r²SCAN gives CoTiAl (F$\bar{4}$3m) a V/N of 16.4 A^3/atom.
rev-vdW-DF2 gives AgFeH4 (Cmmm) a V/N of 8.3 A^3/atom.
LDA gives Sn2SeTe (C2/m) a V/N of 28.0 A^3/atom.
PBE gives FeCoB$_{2}$ (Pmn2$_{1}$) (shear strain of +3.6% between the [001] and [100] directions) a mean density of states in a window of roughly ±0.2 eV centred on E$_{F}$ of 0.601 states/eV per atom, a spin polarization near the Fermi level of -65.83 %, a largest atomic spin magnetic moment of 1.250 Bohr magnetons, a strain energy per atom of 6.089 meV per atom and a shear stress of 6.903 GPa.
PBEsol predicts that SnGeHfSiO$_{8}$ (Imm2) has an electron band mass of 0.30 m₀.
r²SCAN predicts that zinc blende gallium phosphide (F$\bar{4}$3m) has an electron band mass of 0.30 m₀. As measured, it has an electron mass of 0.25 m_e (n-type, cyclotron mass, B along [100], pulsed-field cyclotron resonance).
r²SCAN predicts that La$_{2}$Lu$_{2}$N$_{3}$F$_{3}$ (Pm) (biaxially strained by +2% in the (001) plane) (remark: doubtful) has a directional harmonic mean hole mass ⟨1/m$_{h}$*⟩⁻¹ of 1.205 m₀.
PBEsol predicts that NbSi$_{4}$C$_{5}$ (P3m1) has a density of 3.987 g/cm³, a mean nearest-neighbor separation of 1.910 Å, a lattice parameter a of 3.118 Å, a length of lattice vector c of 13.13 Å and an average distance from the Nb site to its 4 nearest neighbors of 2.066 Å.
LDA gives ordered Ga$_{0.25}$Al$_{0.75}$N (P3m1) (remark: doubtful: it includes the strain energy of another functional's geometry) a formation enthalpy of -1.69 eV per atom.
HSE06@PBE predicts that RbLuAsI (R3m) (under an applied pressure of 4 GPa) has a calculated minimum vertical band gap of 2.523 eV.
PBEsol predicts that ScNi5 (P6/mmm) has a magnetic moment of 0.21 μB/atom.
GFN1-xTB (tight binding) gives In$_{3}$P$_{2}$As (P3m1) (biaxially strained by -1.5% in the (0001) plane) a V/N of 26.6 A^3/atom.
r²SCAN gives PbZrSe$_{3}$ (P6$_{3}$/mmc) (using the BaZrSe$_{3}$ cell parameters) (remark: doubtful) a mean density of states in a window of roughly ±0.2 eV centred on E$_{F}$ of 0.060 states/eV per atom.
PBE gives CaMg$_{3}$O$_{8}$ (R$\bar{3}$) a directional harmonic mean hole mass ⟨1/m$_{h}$*⟩⁻¹ of 1.916 m₀.
PBEsol predicts that Mg$_{2}$CdZn$_{3}$O$_{6}$ (P3m1) (remark: doubtful: it includes the strain energy of another functional's geometry) has a formation enthalpy of -1.76 eV per atom.
PET-OMAD-S (machine-learned potential) gives Ga6PAs4Sb (R3) a minimum optical phonon frequency ω$_{min}$ at the Γ point (imaginary modes negative) of 51.02 1/cm.
PBEsol predicts that WTaC$_{2}$ (R$\bar{3}$m) has a mean density of states in a window of roughly ±0.2 eV centred on E$_{F}$ of 0.368 states/eV per atom and an avg. Fermi velocity v$_{F}$ of 7.685 10⁵ m/s.
r²SCAN predicts that MgCdZn$_{4}$O$_{6}$ (Cm) has a calculated minimum vertical band gap of 1.112 eV.
PET-OMAD-S+D3(BJ) (machine-learned potential) gives KMgScN$_{2}$ (P$\bar{4}$m2) (ε = +2.4% along [001], all other strain components zero) a minimum optical phonon frequency ω$_{min}$ at the Γ point (imaginary modes negative) of 46.90 1/cm.
PBEsol gives Cd$_{3}$F$_{2}$Br$_{4}$ (I4/mmm) (remark: doubtful) a directional harmonic mean hole mass ⟨1/m$_{h}$*⟩⁻¹ of 1.512 m₀.
PET-MAD-S 1.6 (machine-learned potential) predicts that ordered Mg$_{0.5}$Cd$_{0.5}$Te (P3m1) (-1.5% uniaxial strain parallel to [11$\bar{2}$0]) has a V/N of 34.3 A^3/atom.
r²SCAN predicts that CdSnS$_{2}$ (R3m) (remark: doubtful: it includes the strain energy of another functional's geometry) has a formation enthalpy of -0.41 eV per atom.
RPBE predicts that ordered NiGe$_{0.5}$Si$_{0.5}$ (P2$_{1}$/m) (+1.6% (100) biaxial strain, out-of-plane dimension fixed) has a mean density of states in a window of roughly ±0.2 eV centred on E$_{F}$ of 0.357 states/eV per atom and a mean biaxial stress (tension positive) of 4.243 GPa.
r²SCAN predicts that Pd$_{2}$Ni$_{2}$PtSi$_{3}$ (Pm) has a mean density of states in a window of roughly ±0.2 eV centred on E$_{F}$ of 0.432 states/eV per atom.